First-principles data

Calculations on Mo2VS4Se2 in P3m1 with sX-LDA yield a total magnetic moment per atom of 0.11 μ_B/atom.
Calculations on HfNbS₆V in R3 with HSE06+D3(BJ) yield a total magnetic moment per atom of 0.22 μ_B/atom.
With vdW-DF2, we obtain for CoNi2 in C2/m (-3% uniaxial strain along [010]) a total magnetic moment per atom of 0.91 μ_B/atom.
Calculations on Cr₂Pd₃Pt₅ in Pm (spins antiparallel between neighbouring (001) planes) with OFR2 yield a total magnetic moment per atom of 0.00 μ_B/atom.
With r²SCAN+SOC, we obtain for CCrFe₂Sn in P4/mmm (ε_biax = -2% in the (001) plane) a total magnetic moment per atom of 0.90 μ_B/atom.
Calculations on CsCl-type CoSi in Pm-3m (spins alternating (001) planes) with rVV10 yield a total magnetic moment per atom of 0.00 μ_B/atom.
Calculations on AgAl₈Gd₂Ge₄Pt in C2/m with DFT (PBEsol) yield a total magnetic moment per atom of 0.88 μ_B/atom.
With DFT (PBEsol), we obtain for Cr3NbHf2N6 in P3m1 a total magnetic moment per atom of 0.59 μ_B/atom.
Calculations on Mn₇Pd₉ in I4/mmm (at 3 GPa) with DFT (PBEsol) (remark: not the ground state) yield a total magnetic moment per atom of 1.92 μ_B/atom.
With hybrid DFT (HSE06), we obtain for Cl₂CrH₄O₂ in C2/m (120° magnetic spiral) a total magnetic moment per atom of 0.00 μ_B/atom.
Calculations on Co₂TiZr in Fm3̄m with OFR2 yield a total magnetic moment per atom of 0.47 μ_B/atom.
Calculations on Fe₈V in I4/mmm (+1.5% biaxial strain parallel to (001), zero out-of-plane strain) with DFT (r2SCAN) (remark: doubtful) yield a total magnetic moment per atom of 1.94 μ_B/atom.
With DFT-LDA, we obtain for FeKO₃ in Pm3̄m (↑↑↓) a total magnetic moment per atom of 0.28 μ_B/atom.
With N12, we obtain for C₁₆H₂₄I₄CuN₂ in C2 a total magnetic moment per atom of 0.02 μ_B/atom.
Calculations on FeMn₃Pt₄ in P2/m with DFT (r2SCAN) yield a total magnetic moment per atom of 2.09 μ_B/atom.
Calculations on Ba₂Fe₃O₈Y in P4/mmm (ε_biax = -0.75% in the (100) plane) with hybrid DFT (HSE06) yield a total magnetic moment per atom of 1.07 μ_B/atom.
Calculations on AuMo₂Se₄ in Fd3̄m (with the lattice vectors of Cr₂AuSe₄) with r²SCAN+rVV10 yield a total magnetic moment per atom of 0.70 μ_B/atom.
With DFT (PBEsol), we obtain for Mg4MnCd3S4Te4 in Cm (+4.5% uniaxial strain along [010], other dimensions held) a total magnetic moment per atom of 0.31 μ_B/atom.
Calculations on Fe₂S₆Te in P4₂/mnm (at 10 GPa) with DFT (PBEsol) yield a total magnetic moment per atom of 0.28 μ_B/atom.
Calculations on Pt₂Se₈TaV in P1̄ with DFT (r2SCAN) yield a total magnetic moment per atom of 0.17 μ_B/atom.
Calculations on IrMnP in P6̄2m with DFT (PBEsol) yield a total magnetic moment per atom of 1.01 μ_B/atom.
With hybrid DFT (HSE06), we obtain for EuZnBi in P63/mmc a total magnetic moment per atom of 2.41 μ_B/atom.
Calculations on MnSe in P6₃/mmc with DFT (PBEsol) yield a total magnetic moment per atom of 0.00 μ_B/atom.
Calculations on RuFeP2 in P21/m with DFT (PBEsol) yield a total magnetic moment per atom of 0.06 μ_B/atom.
With DFT (r2SCAN), we obtain for Cr₅Fe₂Li₅O₁₂ in C2 a total magnetic moment per atom of 0.04 μ_B/atom.
With hybrid DFT (HSE06), we obtain for AsNiPt₅ in P4/mmm a total magnetic moment per atom of 0.00 μ_B/atom.
With DFT (PBEsol), we obtain for F₃Mo in Pm3̄m a total magnetic moment per atom of 0.75 μ_B/atom.
With PBEsol+U, we obtain for Ce₂LaOSn in P4/mmm a total magnetic moment per atom of 0.31 μ_B/atom.
With DFT (PBEsol), we obtain for Al₅CoTi₂ in P4/mmm a total magnetic moment per atom of 0.11 μ_B/atom.
Calculations on Ba2Ti2O5 in Pmmm with vdW-DF-C09 yield a total magnetic moment per atom of 0.05 μ_B/atom.
Calculations on Al₄C₄FeMnMo₆ in Cm (under uniaxial strain of +2.4% in the [010] direction, other dimensions fixed) with DFT (PBEsol) yield a total magnetic moment per atom of 0.15 μ_B/atom.
Calculations on Mn2Co3Si in P63/mmc with rMS-RPBEl yield a total magnetic moment per atom of 1.98 μ_B/atom.